Computed values

the reaction Ru(dmbd)(CO)* → Ru(dmbd)* + CO* on Ru(10-15), dmbd: 2,3-dimethylbutadiene
functional: rev-vdW-DF2
length of the breaking Ru-C bond in the transition state: 2.84 Å
abs(ν<sub>imag</sub>) at the TS, rigid slab: 122 cm⁻¹
net Bader charge on the adsorbate in the activated complex: -0.57 e
ΔE<sub>ZPE</sub>‡ for the forward reaction: -0.02 eV

reaction Ru(chd)(CO)3* → Ru(chd)(CO)2* + CO* on Ru/Si-terminated CsCl-type RuSi(110), chd: 1,3-cyclohexadiene
functional: rev-vdW-DF2
remark: DFT didn't follow the whole path; the saddle is mainly another motion than the bond's breaking
length of the breaking Ru-C bond in the transition state: 1.93 Å
abs(ν<sub>imag</sub>) at the TS, rigid slab: 38 cm⁻¹
net Bader charge on the adsorbate in the activated complex: 0.02 e
ΔE<sub>ZPE</sub>‡ for the forward reaction: 0.05 eV

Ru(C₂H₄)Cl₃* → RuCl₃* + C₂H₄* on Al-terminated RuAl(100)
functional: rev-vdW-DF2
length of the breaking Ru-C bond in the transition state: 3.25 Å
abs(ν<sub>imag</sub>) at the TS, rigid slab: 100 cm⁻¹
net Bader charge on the adsorbate in the activated complex: -3.09 e
ΔE<sub>ZPE</sub>‡ for the forward reaction: -0.08 eV